Calculated properties

SnAgTi$_6$ in P$\bar{6}$m2 by LDA (remark: doubtful: it includes the strain energy of another functional's geometry) → enthalpy of formation -0.14 eV/atom
Au$_2$MgCa in P4/mmm by PET-MAD-S 1.6 (machine-learned potential) → enthalpy of formation -0.70 eV/atom
ordered TaGe$_{0.5}$Si$_{1.5}$ in Cm by HSE06 (remark: doubtful: it includes the strain energy of another functional's geometry) → enthalpy of formation -0.38 eV/atom
PtRuW$_2$ in P4/mmm by LDA → enthalpy of formation -0.19 eV/atom